Computed values

Formula & Space group & Case & Functional & Remark & Mean electron effective mass [m_e] & measured \\
\hline
hexagonal diamond Si & - & +4.5% (0001) biaxial strain, out-of-plane dimension fixed & DFT (LDA) & doubtful: the gap is so narrow that the bands may be inverted & 0.14 & unstrained Si (phase not stated): electron mass 0.19 m_e (smallest effective mass) \\
ordered CdSe₀.₂₅Te₀.₇₅ & No. 8 & (100) in-plane biaxial strain of -1.2% & DFT-PBE & - & 0.05 & - \\
cobalt blue (CoAl₂O₄) & - & uniaxial strain ε = -2.4% along [110] & DFT (LDA) & doubtful & 2.21 & - \\
ZrSi₂N₄ & No. 6 & uniaxial strain ε = -2.4% along [010] & DFT-PBE & doubtful: the k-points may have missed a band edge, or a crossing of bands & 1.15 & - \\
PbHg₂SeTe₂ & No. 44 & - & GLLB-SC & - & 0.23 & - \\
CdHfSi2O7 & C2 & -2.4% biaxial strain in the (100) plane & DFT-PBEsol & - & 0.47 & - \\
ZrGeSiO₆ & No. 3 & pressurized to 10 GPa & DFT-r2SCAN & - & 0.60 & - \\
ordered Mg₀.₅Hg₀.₅S & No. 115 & - & DFT-PBE & - & 0.15 & - \\
2H-YCuO₂ & - & - & DFT-PBEsol & - & 0.72 & - \\
ordered Sr₀.₅Ca₀.₅S₀.₅Te₀.₅ & No. 160 & - & DFT-PBE & - & 0.40 & - \\
Mn2PI & Cm & - & DFT-r2SCAN & doubtful & 0.82 & - \\
ottemannite Sn₂S₃ & - & applied [010]–[001] shear of +1.5% & DFT-PBE & doubtful & 0.92 & - \\
TaN & No. 109 & (001) in-plane biaxial strain of +1% & DFT-PBEsol & - & 0.48 & - \\
ordered Mg₀.₂₅Zn₀.₇₅O & No. 160 & -1.5% (101̄0) biaxial strain, out-of-plane dimension fixed & DFT-PBE & - & 0.19 & - \\
ordered Na₀.₅Li₀.₅I₃O₈ & No. 81 & (100) in-plane biaxial strain of -1.6% & DFT-PBE & doubtful: the cells may differ in a second way, such as a distortion that only some of them made, so their differences needn't come from the stated change & 1.32 & - \\
YGa₂Al₃N₆ & No. 156 & (112̄0) in-plane biaxial strain of +3% & DFT-PBEsol & - & 0.21 & - \\
ordered Zn₀.₇₅Hg₀.₂₅Se & No. 6 & - & DFT-PBEsol & - & 0.05 & - \\
SiO₂ & No. 9 & uniaxial strain ε = +2% along [010] & DFT-PBE & - & 0.56 & SiO2 (amorphous): electron mass 0.5 m_e (film, tunnelling effective mass, thermally grown thin oxide, Fowler-Nordheim tunnelling) \\
Al₃P₂As & No. 156 & - & DFT (LDA) & - & 0.32 & - \\
ordered W₀.₇₅Mo₀.₂₅S₂ & No. 44 & (010) in-plane biaxial strain of +2% & DFT-r2SCAN & - & 0.53 & - \\
La₂Y₃LuO₉ & No. 8 & -3% (100) biaxial strain, out-of-plane dimension fixed & DFT-PBE & - & 1.11 & - \\
YAlN₂ & No. 156 & - & mBJ & - & 0.32 & - \\
Cs₂CdPbCl₆ & No. 225 & - & DFT-PBEsol & - & 0.33 & - \\
CsH2PO4 & P21/m & +0.75% biaxial strain in the (001) plane & revPBE+D3(BJ) & - & 0.48 & - \\